Computed values

At the r2SCAN+U level, O9V3Zr in Cc shows an electrons per atom (filled shells, Zr 4d) of 1.7, a band centre from the valence band top (filled shells, Zr 4d) of -5.22 eV, an electrons per atom (filled shells, V 3d) of 2.9, a band centre from the valence band top (filled shells, V 3d) of -5.18 eV, an electrons per atom (filled shells, O 2p) of 4.8 and a band centre from the valence band top (filled shells, O 2p) of -4.34 eV.
At the r2SCAN level, CrFSb2 in I4/mmm shows an electrons per atom (filled shells, F 2p) of 5.7 and a band centre from the Fermi level (filled shells, F 2p) of -3.72 eV.
According to r2SCAN, Hf2Ir2Y in I4/mmm has an electrons per atom (filled shells, Y 4d) of 1.8, a band centre from the Fermi level (filled shells, Y 4d) of -2.30 eV, an electrons per atom (filled shells, Hf 5d) of 3.0, a band centre from the Fermi level (filled shells, Hf 5d) of -2.47 eV, an electrons per atom (filled shells, Ir 5d) of 7.9 and a band centre from the Fermi level (filled shells, Ir 5d) of -3.19 eV.
According to r2SCAN, Bi6O8S in R-3 has an electrons per atom (filled shells, Bi 6s) of 1.7, a band centre from the valence band top (filled shells, Bi 6s) of -8.61 eV, an electrons per atom (filled shells, Bi 6p) of 1.5, a band centre from the valence band top (filled shells, Bi 6p) of -3.47 eV, an electrons per atom (filled shells, O 2p) of 5.0 and a band centre from the valence band top (filled shells, O 2p) of -2.66 eV.
At the r2SCAN level, MoNi15Zn4 in P4/mmm shows an electrons per atom (filled shells, Mo 4d) of 5.4, a band centre from the Fermi level (filled shells, Mo 4d) of -3.77 eV, an electrons per atom (filled shells, Ni 3d) of 8.9, a band centre from the Fermi level (filled shells, Ni 3d) of -2.00 eV, an electrons per atom (filled shells, Zn 3d) of 10 and a band centre from the Fermi level (filled shells, Zn 3d) of -7.28 eV.
At the r2SCAN level, Y3RhAg2 in Cmmm shows an electrons per atom (filled shells, Y 4d) of 2.1, a band centre from the Fermi level (filled shells, Y 4d) of -2.06 eV, an electrons per atom (filled shells, Rh 4d) of 8.4, a band centre from the Fermi level (filled shells, Rh 4d) of -2.41 eV, an electrons per atom (filled shells, Ag 4d) of 9.7 and a band centre from the Fermi level (filled shells, Ag 4d) of -5.31 eV.
At the r2SCAN+U level, CeCr2CsO8 in C2/m shows an electrons per atom (filled shells, Cr 3d) of 3.9, a band centre from the valence band top (filled shells, Cr 3d) of -6.14 eV, an electrons per atom (filled shells, O 2p) of 4.7 and a band centre from the valence band top (filled shells, O 2p) of -4.56 eV.
According to r2SCAN, Al3GePt4Y2 in P-4m2 has an electrons per atom (filled shells, Y 4d) of 2.0, a band centre from the Fermi level (filled shells, Y 4d) of -2.72 eV, an electrons per atom (filled shells, Pt 5d) of 9.0, a band centre from the Fermi level (filled shells, Pt 5d) of -4.15 eV, an electrons per atom (filled shells, Al 3p) of 2.2 and a band centre from the Fermi level (filled shells, Al 3p) of -3.66 eV.
According to r2SCAN, AgTeO4 in P21/c has an electrons per atom (filled shells, Ag 4d) of 9.4, a band centre from the valence band top (filled shells, Ag 4d) of -3.02 eV, an electrons per atom (filled shells, Te 5s) of 0.7, a band centre from the valence band top (filled shells, Te 5s) of -10.79 eV, an electrons per atom (filled shells, Te 5p) of 1.3 and a band centre from the valence band top (filled shells, Te 5p) of -6.70 eV.
At the r2SCAN level, Rh6SnZn5 in Cmmm shows an electrons per atom (filled shells, Rh 4d) of 8.7, a band centre from the Fermi level (filled shells, Rh 4d) of -2.12 eV, an electrons per atom (filled shells, Zn 3d) of 10, a band centre from the Fermi level (filled shells, Zn 3d) of -6.84 eV, an electrons per atom (filled shells, Sn 5s) of 1.3 and a band centre from the Fermi level (filled shells, Sn 5s) of -8.54 eV.
At the r2SCAN+U level, Ca2CdNpO6 in R3 shows an electrons per atom (filled shells, O 2p) of 4.9 and a band centre from the valence band top (filled shells, O 2p) of -1.86 eV.
According to r2SCAN, Fe14MnZn in Cmmm has an electrons per atom (filled shells, Mn 3d) of 5.8, a band centre from the Fermi level (filled shells, Mn 3d) of -1.94 eV, an electrons per atom (filled shells, Fe 3d) of 6.8, a band centre from the Fermi level (filled shells, Fe 3d) of -2.34 eV, an electrons per atom (filled shells, Zn 3d) of 9.9 and a band centre from the Fermi level (filled shells, Zn 3d) of -7.35 eV.
At the r2SCAN level, Cu2Ga3Mg4 in C2/m shows an electrons per atom (filled shells, Cu 3d) of 9.7, a band centre from the Fermi level (filled shells, Cu 3d) of -3.84 eV, an electrons per atom (filled shells, Ga 4s) of 1.5, a band centre from the Fermi level (filled shells, Ga 4s) of -6.59 eV, an electrons per atom (filled shells, Ga 4p) of 3.1 and a band centre from the Fermi level (filled shells, Ga 4p) of -3.07 eV.
According to r2SCAN, La2Co2SnSi in P4mm has an electrons per atom (filled shells, La 5d) of 2.3, a band centre from the Fermi level (filled shells, La 5d) of -2.03 eV, an electrons per atom (filled shells, La 4f) of 0.2, a band centre from the Fermi level (filled shells, La 4f) of -1.60 eV, an electrons per atom (filled shells, Co 3d) of 7.8 and a band centre from the Fermi level (filled shells, Co 3d) of -2.07 eV.
At the r2SCAN+rVV10 level, C9H7ClN2 in P-1 shows an electrons per atom (filled shells, C 2p) of 2.7, a band centre from the valence band top (filled shells, C 2p) of -4.59 eV, an electrons per atom (filled shells, H 1s) of 0.7, a band centre from the valence band top (filled shells, H 1s) of -4.95 eV, an electrons per atom (filled shells, N 2p) of 3.5 and a band centre from the valence band top (filled shells, N 2p) of -3.50 eV.
According to r2SCAN, Au2Nb5 in I4/mmm has an electrons per atom (filled shells, Nb 4d) of 4.2, a band centre from the Fermi level (filled shells, Nb 4d) of -1.79 eV, an electrons per atom (filled shells, Au 5d) of 9.6 and a band centre from the Fermi level (filled shells, Au 5d) of -5.18 eV.
At the r2SCAN level, Ga4La2Pd3Sn in P-4m2 shows an electrons per atom (filled shells, Sn 5p) of 2.6 and a band centre from the Fermi level (filled shells, Sn 5p) of -3.59 eV.
At the r2SCAN+rVV10 level, Cs2NaS4Sb in Fddd shows an electrons per atom (filled shells, Cs 5p) of 6.0, a band centre from the valence band top (filled shells, Cs 5p) of -7.71 eV, an electrons per atom (filled shells, Sb 5s) of 1.3, a band centre from the valence band top (filled shells, Sb 5s) of -10.19 eV, an electrons per atom (filled shells, Sb 5p) of 2.6 and an electrons per atom (filled shells, S 3p) of 4.9.
According to r2SCAN, HfPd2Zn in P4/mmm has an electrons per atom (filled shells, Hf 5d) of 2.9, a band centre from the Fermi level (filled shells, Hf 5d) of -3.22 eV, an electrons per atom (filled shells, Pd 4d) of 9.3, a band centre from the Fermi level (filled shells, Pd 4d) of -3.88 eV, an electrons per atom (filled shells, Zn 3d) of 10 and a band centre from the Fermi level (filled shells, Zn 3d) of -7.63 eV.
At the r2SCAN level, BGa2LaRu2 in P4/mmm shows an electrons per atom (filled shells, La 5d) of 2.0, a band centre from the Fermi level (filled shells, La 5d) of -2.95 eV, an electrons per atom (filled shells, La 4f) of 0.2, a band centre from the Fermi level (filled shells, La 4f) of -1.67 eV, an electrons per atom (filled shells, Ru 4d) of 7.3 and a band centre from the Fermi level (filled shells, Ru 4d) of -2.68 eV.
According to r2SCAN, In2MgSn in P4mm has an electrons per atom (filled shells, Sn 5p) of 2.8 and a band centre from the Fermi level (filled shells, Sn 5p) of -3.01 eV.
According to r2SCAN, Lu6Mn23 in Fm-3m has an electrons per atom (filled shells, Lu 5d) of 2.3, a band centre from the Fermi level (filled shells, Lu 5d) of -2.14 eV, an electrons per atom (filled shells, Lu 4f) of 14, a band centre from the Fermi level (filled shells, Lu 4f) of -5.08 eV, an electrons per atom (filled shells, Mn 3d) of 5.6 and a band centre from the Fermi level (filled shells, Mn 3d) of -3.04 eV.
According to r2SCAN+rVV10, NO5Pu in Imm2 has an electrons per atom (filled shells, Pu 6d) of 1.3, a band centre from the valence band top (filled shells, Pu 6d) of -4.57 eV, an electrons per atom (filled shells, Pu 5f) of 5.2, a band centre from the valence band top (filled shells, Pu 5f) of -1.19 eV, an electrons per atom (filled shells, N 2p) of 1.8 and a band centre from the valence band top (filled shells, N 2p) of -10.32 eV.
According to r2SCAN+rVV10, Pb2S6SbTl3 in C2/m has an electrons per atom (filled shells, Tl 6s) of 1.8, a band centre from the valence band top (filled shells, Tl 6s) of -4.43 eV, an electrons per atom (filled shells, Tl 6p) of 1.0, an electrons per atom (filled shells, Pb 6s) of 1.9, a band centre from the valence band top (filled shells, Pb 6s) of -6.83 eV and an electrons per atom (filled shells, Pb 6p) of 1.5.
At the r2SCAN level, Al2PtZr2 in P4/mbm shows an electrons per atom (filled shells, Zr 4d) of 3.1, a band centre from the Fermi level (filled shells, Zr 4d) of -1.77 eV, an electrons per atom (filled shells, Pt 5d) of 8.9, a band centre from the Fermi level (filled shells, Pt 5d) of -3.68 eV, an electrons per atom (filled shells, Al 3p) of 2.3 and a band centre from the Fermi level (filled shells, Al 3p) of -2.75 eV.
According to r2SCAN, Mn3PdPt4 in Cmmm has an electrons per atom (filled shells, Mn 3d) of 5.5, a band centre from the Fermi level (filled shells, Mn 3d) of -3.06 eV, an electrons per atom (filled shells, Pd 4d) of 9.3, a band centre from the Fermi level (filled shells, Pd 4d) of -2.94 eV, an electrons per atom (filled shells, Pt 5d) of 9.1 and a band centre from the Fermi level (filled shells, Pt 5d) of -3.29 eV.
According to r2SCAN+rVV10, C4H14CuK2N6O8 in P21/c has an electrons per atom (filled shells, O 2p) of 4.9, a band centre from the valence band top (filled shells, O 2p) of -4.78 eV, an electrons per atom (filled shells, N 2p) of 3.8, a band centre from the valence band top (filled shells, N 2p) of -5.16 eV, an electrons per atom (filled shells, H 1s) of 0.4 and a band centre from the valence band top (filled shells, H 1s) of -8.40 eV.
According to r2SCAN+rVV10, S4TiTl2 in Pbca has an electrons per atom (filled shells, Tl 6s) of 1.9, a band centre from the valence band top (filled shells, Tl 6s) of -4.20 eV, an electrons per atom (filled shells, Tl 6p) of 0.9, an electrons per atom (filled shells, Ti 3d) of 2.6, a band centre from the valence band top (filled shells, Ti 3d) of -2.57 eV and an electrons per atom (filled shells, S 3p) of 4.5.
At the r2SCAN level, BRuTa in Pbam shows an electrons per atom (filled shells, Ta 5d) of 3.8, a band centre from the Fermi level (filled shells, Ta 5d) of -3.84 eV, an electrons per atom (filled shells, Ru 4d) of 7.2, a band centre from the Fermi level (filled shells, Ru 4d) of -3.66 eV, an electrons per atom (filled shells, B 2p) of 2.5 and a band centre from the Fermi level (filled shells, B 2p) of -5.01 eV.
At the r2SCAN level, Nb5GaSi2 in I4/mcm shows an electrons per atom (filled shells, Nb 4d) of 4.3, a band centre from the Fermi level (filled shells, Nb 4d) of -2.16 eV, an electrons per atom (filled shells, Ga 4s) of 1.0, a band centre from the Fermi level (filled shells, Ga 4s) of -7.24 eV, an electrons per atom (filled shells, Ga 4p) of 2.3 and a band centre from the Fermi level (filled shells, Ga 4p) of -3.17 eV.
According to r2SCAN, Rb2W2O3(O2)4·3H2O in P-1 has an electrons per atom (filled shells, Rb 4p) of 6.0, a band centre from the valence band top (filled shells, Rb 4p) of -9.14 eV, an electrons per atom (filled shells, W 5d) of 3.0, a band centre from the valence band top (filled shells, W 5d) of -4.67 eV, an electrons per atom (filled shells, O 2p) of 4.6 and a band centre from the valence band top (filled shells, O 2p) of -3.83 eV.
According to r2SCAN+rVV10, Br8GeSn3 in R-3m has an electrons per atom (filled shells, Br 4p) of 5.3 and a band centre from the valence band top (filled shells, Br 4p) of -2.41 eV.